DFT results

Compound	Symmetry	Functional	Calculated E_gap [eV]
MgHgTe₂	#39	hybrid DFT (HSE06)	1.45